Computed values

compound, symmetry, method, remark, result, lab value
tetragonal barium disilicide, "I4₁/amd, no. 141", r2SCAN+rVV10, -, density 4.20 g/cm3; decomposition energy (negative if stable) 51 meV per atom; atomisation energy per atom 4.37 eV/atom; electronic DOS g(E_F) 0.33 per eV per atom, "BaSi2 (orthorhombic BaSi2 type, Pnma): density = 3.68 g/cm³"
VOF, P21/m, r2SCAN+U+rVV10, -, E_form -2.83 eV/atom, -
La12TiV13O42, P1, r²SCAN, the magnetic order is undecided, largest atom-resolved magnetic moment 1.28 Bohr magnetons; saturation magnetic polarisation J_s 0.01 T; energy gain of the FM state over the most stable alternative spin configuration -19 meV per magnetic atom, -
HgGa2Si6S2, P-3m1, r2SCAN+rVV10, -, E_form -0.23 eV/atom, -